Simulation summary

Compound, Symmetry, Case, Functional, Unpaired electrons (charge +1), Unpaired electrons (charge 0), Unpaired electrons (charge -1)
MgSeO3, Pnma, "O-site F (FO), 8d site (0.18, 0.08, 0.36)", r2SCAN with HSE06 band edges, 0.00, 1, 0.00